Compound & Space group & Functional & Remark & Result \\
\hline
orthorhombic ordered Hf$_{0.2}$Zr$_{0.8}$N & No. 71 & GGA-PBE & - & atomic volume 12.1 Å³/atom \\
InP3O9 & Cc & r2SCAN meta-GGA & doubtful & reciprocal of the direction-averaged inverse hole effective mass 3.328 m0 \\